DFT results

DFT (LDA) run on Cu2CdSnO4 [P312], biaxially strained by +2% in the (10-10) plane finished: electronic density of states near the Fermi level (within about 0.4 eV) = 0.193 states/eV per atom
HSE06@PBE run on YAuO2 [P63/mmc], +3% biaxial strain in the (0001) plane finished: theoretical E_g = 3.54 eV
DFT (PBEsol) run on MgVPBr [Pmm2] finished: atomic volume = 24.3 Å³ per atom
WC run on CoPdSbAs [Pmm2] finished: electronic density of states near the Fermi level (within about 0.2 eV) = 0.601 states/eV per atom
SevenNet-0+D3(BJ) (machine-learned potential) run on Ba2BiTaO6 [C2/m] finished: ΔE_f = -2.67 eV atom⁻¹
DFT (PBE) run on ordered MoSe1.75S0.25, two-dimensional (2D) nanosheet (remark: doubtful) finished: ionization potential (IP) = 5.22 eV
DFT (r2SCAN) run on Hg2SeTe [R-3m] finished: electronic density of states near the Fermi level (within about 0.2 eV) = 0.567 states/eV per atom, mean Fermi velocity ⟨v_F⟩ = 5.914 10⁵ m/s
DFT (PBEsol) run on germanium diselenide (GeSe2), two-dimensional (2D) nanosheet (remark: without LO-TO splitting) finished: highest phonon wavenumber at q = 0 (without LO–TO splitting) = 281 cm^-1
PET-MAD-S 1.6 (machine-learned potential) run on AlGaN2 [P3m1] finished: atomic volume = 10.9 Å³ per atom
DFT (PBEsol) run on CoNiSi2 [Pmn21] finished: electronic density of states near the Fermi level (within about 0.2 eV) = 0.361 states/eV per atom
rigid-ion Morse (force field) run on MgCoO2 [Cm], biaxially strained by +1% in the (100) plane finished: strain energy = 0.895 meV per atom, half-trace of the in-plane stress tensor (compression negative) = 1.206 GPa
GLLB-SC run on vacancy-ordered double perovskite cesium tin(IV) chloride [Fm-3m], biaxially strained by -1.2% in the (001) plane (remark: doubtful) finished: m_h* (harmonic average over directions) = 2.096 mₑ
DFT (PBEsol) run on CaZnSeTe [P3m1] finished: lowest zone-center optical phonon frequency (negative if imaginary) = 31.21 cm^-1, average electronic part of the relative permittivity = 6.265, long-wavelength refractive index n_∞ averaged over polarisation directions = 2.503
DFT (PBE) run on Ge3ZrHf2O9 [P4/mmm] (remark: doubtful: it includes the strain energy of another functional's geometry) finished: ΔE_f = -2.16 eV atom⁻¹
GW (G0W0@PBE) run on HfSSe [P3m1], [1-100]–[0001] shear strain: +2.25% finished: theoretical E_g = 1.20 eV
SevenNet-l3i5 (machine-learned potential) run on Fe3Co3Zn2C2 [P4mm], biaxially strained by -2% in the (001) plane finished: atomic volume = 10.4 Å³ per atom
GW (G0W0@PBE) run on w-aluminum nitride, +2.4% biaxial strain parallel to (11-20), zero out-of-plane strain finished: theoretical E_g = 5.34 eV; vs experiment: unstrained AlN (adamantine, P63mc): band gap = 6.2 eV (300 K)
DFT (PBEsol) run on Pb3ZrTi2O9 [P4mm], +1.5% biaxial strain in the (001) plane finished: atomic volume = 13.2 Å³ per atom
PET-OMat-S (machine-learned potential) run on LaGa3 [Pm-3m] finished: Poisson's ratio (Hill) = 0.295, polycrystalline longitudinal sound velocity = 3.898 km/s, transverse acoustic velocity v_T in polycrystalline form = 2.101 km/s, Debye characteristic temperature from elastic data = 247.5 K
RPBE run on AuBi2Sb2 [Aea2] finished: electronic density of states near the Fermi level (within about 0.2 eV) = 0.429 states/eV per atom
DFT (PBE) run on BaSrTiSnO6 [Pmmm] (remark: without LO-TO splitting) finished: highest phonon wavenumber at q = 0 (without LO–TO splitting) = 728 cm^-1
DFT (PBE) run on Hf3ZrO8 [I-42m], +2.4% biaxial strain in the (100) plane, other dimensions held finished: mean nearest-neighbour distance = 2.066 angstrom, shortest O–neighbor distance in the first coordination shell = 2.053 angstrom, maximum first-shell O–neighbour separation r_max = 2.087 angstrom
DFT (PBEsol) run on Ga7AlP3As5 [Cm], biaxially strained by -0.8% in the (001) plane finished: lattice constant a = 12.98 angstrom, b = 3.915 angstrom, c-axis lattice parameter = 13.73 angstrom, theoretical density = 4.745 g/cm^3, mean nearest-neighbour distance = 2.384 angstrom, shortest As–neighbor distance in the first coordination shell = 2.418 angstrom
DFT (PBEsol) run on In2GaAlO6 [R3], biaxially strained by +0.75% in the (11-20) plane finished: theoretical E_g = 2.06 eV